Crystal & Symmetry & Theory & Shear modulus [GPa] & Young's modulus [GPa] \\
\hline
MgSn2Sb2 (magnesium tin antimonide) & #36 & r2SCAN+rVV10 & 15 & 39 \\
PbLaInTe3 (lead lanthanum indium telluride) & #44 & r2SCAN+rVV10 & 19 & 49 \\